tetragonal IrGaGe (P4mm, No. 99) by HSE06, intrinsic part, bands filled at 300 K => spin Hall conductivity σ_SH from the HSE06 hybrid functional 708 ħ/e S/cm, HSE06 spin Hall conductivity with spin polarization parallel to the spin current 6 ħ/e S/cm
NaLiPbSnBi6 (R3m) by HSE06, intrinsic part, bands filled at 300 K => spin Hall conductivity σ_SH from the HSE06 hybrid functional 757 ħ/e S/cm, HSE06 spin Hall conductivity with spin polarization parallel to the spin current 159 ħ/e S/cm